First-principles data

LAK predicts that a 2D form of ordered Hf0.8Zr0.2Se2 (space group No. 12) (number of layers: 2) has an ionization potential (IP) of 5.9 eV.
DFT (PBEsol) predicts that ordered W0.5Mo0.5Ge0.5Si1.5 (1 1 0) (space group No. 99) (4.6 Å thick film) has a density of states N(E) averaged over approximately EF ± 0.2 eV of 0.774 states/eV per atom.
DFT-LDA predicts that a 2D form of Bi2Te2Se (space group No. 166) (1L) has an EA of 4.7 eV.
DFT (PBEsol) gives OsFe2NiB4 (space group No. 6) (remark: doubtful: it includes the strain energy of another functional's geometry) an excess enthalpy over a mechanical mixture of Pm OsFe3B4 and Pm OsNi3B4 of -15.26 meV/atom.
PBE+D3(BJ) gives a neutral missing molybdenum atom (site 3 of 4) in ordered MoS1.75Se0.25 (space group No. 156) (48-atom simulation cell, with respect to the elemental phases) an energy of formation of 5.8 eV.
DFT (r2SCAN) predicts that HfTe2 (space group No. 164) has a density of states N(E) averaged over approximately EF ± 0.2 eV of 0.225 states/eV per atom and a mean carrier speed at the Fermi energy of 4.697 10⁵ m/s.
DFT-LDA gives Sn2CuO3 (space group No. 129) a formation energy per atom of -1.1 eV atom⁻¹.
DFT (PBE) predicts that a neutral missing germanium atom (next to 1 Ge and 3 Si) in ordered Si0.5Ge0.5 (space group No. 25) (cell size N_atoms = 32) has an average displacement of first-nearest-neighbor atoms away from the defect site of -0.313 Å and a maximum host-atom displacement of 0.468 Å.